Simulation summary

formula; space group; case; theory; remark; result; measured
RbCO3; R-3c, No. 167; -; r²SCAN; doubtful; c 21.12 Å; -
Mg2GaBiO6; R3, No. 146; -4.5% biaxial strain in the (10-10) plane; r²SCAN; -; "c 13.32 Å; density 6.792 g/cm3; average distance from each atom to its closest neighbor 1.955 Å; minimum first-shell distance around Mg 1.950 Å; longest center-to-vertex distance in the Mg coordination polyhedron 2.172 Å; lattice strain perpendicular to the (10-10) planes 3.772 %"; -
AlSiTe; R-3m, No. 166; -; r²SCAN+rVV10; doubtful: two programs disagree under rev-vdW-DF2; c 35.39 Å; -
CsBe4P3; P4/mmm, No. 123; -1% uniaxial strain along [100]; r²SCAN; -; "c 10.13 Å; density 3.202 g/cm3; average distance from each atom to its closest neighbor 2.356 Å; minimum first-shell distance around Be 2.152 Å; longest center-to-vertex distance in the Be coordination polyhedron 2.815 Å; mean transverse strain ε_trans 0.132 %"; -
Na2Se; P-3m1; -; r²SCAN; doubtful; c 4.792 Å; -
Sn3Ge2S10; P-3m1, No. 164; -; rVV10; doubtful; c 29.03 Å; -
BaCrNiAs2; I-4m2, No. 119; +3.6% biaxial strain in the (100) plane; r²SCAN; doubtful; "c 13.69 Å; density 5.947 g/cm3; average distance from each atom to its closest neighbor 2.640 Å; minimum first-shell distance around As 2.424 Å; longest center-to-vertex distance in the As coordination polyhedron 2.481 Å; lattice strain perpendicular to the (100) planes -1.823 %"; -
GeO2; Ibam, No. 72; at 6 GPa; HSE06+D3; -; "c 5.048 Å; density 4.873 g/cm3; average distance from each atom to its closest neighbor 1.773 Å; average Ge-site bond length (4 nearest neighbors) 1.773 Å"; GeO2 (α) at ambient pressure: density = 6.239 g/cm³